Compound & Symmetry & Functional & Result \\
\hline
Y5Zn2Te2 (yttrium zinc telluride) & Cmcm, No. 63 & r²SCAN+rVV10 & states at Fermi level with spin-orbit coupling 0.67 per eV per atom \\
Au8InGe2 (gold indium germanide) & C2/m, No. 12 & DFT (r2SCAN) & states at Fermi level with spin-orbit coupling 0.28 per eV per atom \\
Hf2ZrPd4P4 (hafnium zirconium palladium phosphide) & Pm, No. 6 & DFT (r2SCAN) & states at Fermi level with spin-orbit coupling 0.10 per eV per atom \\
Au2GaSn & Pmmn & DFT (r2SCAN) & states at Fermi level with spin-orbit coupling 0.30 per eV per atom \\
Sr4AuN & I41/a & DFT (r2SCAN) & states at Fermi level with spin-orbit coupling 0.40 per eV per atom \\
TeSe & I4/mmm & r²SCAN+rVV10 & states at Fermi level with spin-orbit coupling 0.35 per eV per atom \\
intermetallic Hf4IrAg & P4/mmm, No. 123 & DFT (r2SCAN) & states at Fermi level with spin-orbit coupling 0.49 per eV per atom \\
intermetallic Y2CuSn3 & Fmmm, No. 69 & DFT (r2SCAN) & states at Fermi level with spin-orbit coupling 0.32 per eV per atom \\
MgZrIrPt & I-4m2 & DFT (r2SCAN) & states at Fermi level with spin-orbit coupling 0.28 per eV per atom; cohesive energy with spin-orbit coupling 5.61 eV/atom \\
Sn8Sb4Te3 & C2/m, No. 12 & r²SCAN+rVV10 & states at Fermi level with spin-orbit coupling 0.46 per eV per atom \\
Pd9AuSn2 & P4/mmm & DFT (r2SCAN) & states at Fermi level with spin-orbit coupling 0.72 per eV per atom \\
intermetallic MgPt3Zn2 & P4/mmm, No. 123 & DFT (r2SCAN) & states at Fermi level with spin-orbit coupling 0.20 per eV per atom; cohesive energy with spin-orbit coupling 4.04 eV/atom \\